Task: estimate the PBEsol+SOC result for a (1 1 0) slab of tetragonal VPdAu intermetallic (I4mm) (3.9 Å film).
Answer: D(E) averaged from about 0.2 eV below to about 0.2 eV above E_F 1.090 states/eV per atom and maximum absolute site-resolved orbital moment m_orb 0.007 μ_B

Task: estimate the DFT (PBEsol) result for Hf5Rh4Zn (P4/mmm).
Answer: D(E) averaged from about 0.2 eV below to about 0.2 eV above E_F 0.698 states/eV per atom

Task: estimate the r2SCAN meta-GGA result for a (1 1 0) slab of tetragonal Nb4RhPt3 intermetallic (P4/mmm) (5.9 Å film).
Answer: D(E) averaged from about 0.2 eV below to about 0.2 eV above E_F 0.769 states/eV per atom

Task: estimate the PBEsol+SOC result for the (010) surface of Sc3Mn2PdGe3 (Amm2) (5.6 Å film) (remark: not the ground state).
Answer: D(E) averaged from about 0.2 eV below to about 0.2 eV above E_F 0.912 states/eV per atom, largest atomic spin magnetic moment 3.200 μ_B and maximum absolute site-resolved orbital moment m_orb 0.021 μ_B